Computed values

| Formula | Space group | Method | Field gradient Vzz (Cu) [×10²¹ V/m²] | Field gradient's asymmetry (Cu) | Quadrupole coupling size (Cu) [MHz] | Highest NQR line (Cu) [MHz] | Field gradient Vzz (Sn) [×10²¹ V/m²] | Field gradient's asymmetry (Sn) |
|---|---|---|---|---|---|---|---|---|
| Pt4CuSn | C2/m, no. 12 | DFT-r2SCAN | 2.26 | 0.38 | 12.0 | 6.15 | -5.64 | 0.59 |